Calculated properties

LaAl11 (100) (I41/amd)
functional: DFT (r2SCAN)
surface energy σ: 0.93 J m-2